Simulation summary

Calculations on a surface Ru atom (bonded to 9 Ru, and to F of the adsorbate; level with the adsorbate-free surface's top heavy atom) beside reacted SiMe3F (split into C2H6FSi (on Ru) and CH3 (on Ru)) on adsorbate-free Ru(0001) (coverage = 0.99/nm2) with r²SCAN+rVV10 (remark: other products may be lower) yield a shortest Ru–Ru bond length of 2.56 Å, a maximum bond distance r_max(Ru–Ru) of 2.78 Å and a surface–adsorbate Ru–F bond length of 2.27 Å.